According to PBEsol, the (001) surface of Pd [Fm-3m] (5.8 Å film) has an electronic DOS in a window of about ±0.2 eV centered on the Fermi energy of 2.236 states/eV per atom.